bare C54-TiSi2(001), reaction MoO2Cl2 → MoOCl2* + O* at a full inhibitor layer of aniline (bound by aniline → C6H6N* + H*; 4.5 per nm²), 1.57 nm² cell, gas at 10 Pa
functional: transition-state theory on rev-vdW-DF2//r²SCAN+rVV10
remark: not checked against measurements; from a constrained structure, not a true saddle; the product can fall back, so it assumes a further step that takes 1 s; the slab has a lower form; the top may be a constrained point on the way into the layer; with estimated vibrations
log10 of the net rate per site in s⁻¹ at 250 °C, for this reaction in the absence of competing ones: -11.6
log10 of the net rate per site in s⁻¹ at 400 °C, for this reaction in the absence of competing ones: -10.0
log10 of the net rate per site in s⁻¹ at 550 °C, for this reaction in the absence of competing ones: -10.7